Simulation summary

Crystal	Symmetry	Case	Theory	Remark	Volume [Å³ per atom]
FeRu	R-3m	-	GGA-PBEsol	not the ground state	12
rhombohedral Ga2LuAlO6	R3, No. 146	under uniaxial strain of -2% in the [0001] direction	GGA-PBE	-	10
trigonal In4Se3S	P3m1, No. 156	-	PBE+D3(BJ)	-	29
In8SeSTe6	Cmm2	+3% uniaxial strain along [010]	GGA-PBE	-	33
cubic ZrCd2	Fd-3m, No. 227	-	GGA-PBE	-	22
trigonal Mo2SeTe3	P3m1, No. 156	+1.5% biaxial strain parallel to (0001)	rev-vdW-DF2	-	25
TlS	I4/mcm	-	GGA-PBE	-	26
triclinic Pb4S3Te	P-1, No. 2	-	GGA-PBE	-	29